gas-phase dissociative ionization e⁻ + SnCl4(py) → SnCl4 + pyridine⁺ + 2 e⁻, py: pyridine; B2GP-PLYP-D3(BJ)//ωB97X-D3(BJ) (remark: not checked against measurements); thermochemical threshold at 0 K: 9.87 eV
reaction BBrI₂(g) + e⁻ → BI₂⁻(g) + Br(g); CCSD(T)//ωB97X-D3(BJ) (remark: not checked against measurements); thermochemical threshold at 0 K: 2.13 eV
gas-phase dissociative ionization e⁻ + EtCp → C5H4 (SMILES [C]1C=CC=C1) + C2H5⁺ + 2 e⁻, parent molecule: ethylcyclopentadienyl radical; B2GP-PLYP-D3(BJ)//ωB97X-D3(BJ) (remark: not checked against measurements); thermochemical threshold at 0 K: 12.47 eV
gas-phase dissociative ionization e⁻ + YH(NHMe)2 → Y(NHMe)2⁺ + H + 2 e⁻; r2SCAN-D4//ωB97X-D3(BJ) (remark: not checked against measurements); thermochemical threshold at 0 K: 8.16 eV
CoCl(g) + e⁻ → Co⁻(g) + Cl(g); r2SCAN-D4//ωB97X-D3(BJ) (remark: not checked against measurements; the double hybrid and the other functionals disagree); thermochemical threshold at 0 K: 3.05 eV
gas-phase ion-pair formation e⁻ + SeMe → Se⁻ + CH3⁺ + e⁻; r2SCAN-D4//ωB97X-D3(BJ) (remark: not checked against measurements); thermochemical threshold at 0 K: 10.72 eV
dissociative electron capture by gaseous HfCl(NH₂) to form the HfCl⁻ anion and neutral NH₂; B2GP-PLYP-D3(BJ)//ωB97X-D3(BJ) (remark: not checked against measurements; the spin-orbit correction may lower a closed shell slightly too much); thermochemical threshold at 0 K: 4.24 eV
gas-phase ion-pair formation e⁻ + AsMe2Ph → AsMePh⁺ + CH3⁻ + e⁻; B2GP-PLYP-D3(BJ)//ωB97X-D3(BJ) (remark: not checked against measurements); thermochemical threshold at 0 K: 9.78 eV
gas-phase ion-pair formation e⁻ + Se(NMe2)2 → Se(NMe2)⁺ + NMe2⁻ + e⁻; ωB97M-V//ωB97X-D3(BJ) (remark: not checked against measurements); thermochemical threshold at 0 K: 9.06 eV
gas-phase dissociative ionization e⁻ + Ru(chd)(CO)3 → Ru(CO)3 + chd⁺ + 2 e⁻, chd: 1,3-cyclohexadiene; PBE0-D3(BJ)//ωB97X-D3(BJ) (remark: not checked against measurements); thermochemical threshold at 0 K: 10.57 eV
gas-phase dissociative ionization e⁻ + Pd(allyl)F → PdF + allyl⁺ + 2 e⁻; r2SCAN-D4//ωB97X-D3(BJ) (remark: not checked against measurements); thermochemical threshold at 0 K: 11.31 eV
gas-phase dissociative electron attachment e⁻ + Zr(NHMe)(OMe)3 → Zr(OMe)3⁻ + NHMe; PBE0-D3(BJ)//ωB97X-D3(BJ) (remark: not checked against measurements); thermochemical threshold at 0 K: 3.52 eV